DFT results

When the (010) surface plane of ZrPtGe in No. 62 (film 7.9 angstroms in thickness) is calculated with rVV10, the density of states within about 0.2 eV of the Fermi energy is 0.703 states/eV per atom.
We ran r2SCAN+SOC on the (0001) surface plane of Ba3RuN3 in No. 176 (film 8.2 angstroms in thickness) and found that its density of states within about 0.2 eV of the Fermi energy is 1.107 states/eV per atom.
When Sc2InSe in R-3m is calculated with r2SCAN+SOC, the density of states within about 0.2 eV of the Fermi energy is 0.532 states/eV per atom and the avg. Fermi velocity vF is 4.040 10⁵ m/s.
We ran DFT-PBEsol on Co5Pd3 in No. 156 and found that its density of states within about 0.2 eV of the Fermi energy is 0.910 states/eV per atom, its spin polarisation near the Fermi level is -61.31 % and its maximum atom-resolved spin moment is 1.853 μ_B.